First-principles data

PBEsol predicts that GaN: the GaN(10−10) surface with 2 O and 1 H added, and 1 N removed, structure 552545 has an energy change from the start of -0.44 eV.

DFT-r2SCAN predicts that YBiV2O8 (I-4m2) has a formation energy from the elements of -2.70 eV per atom.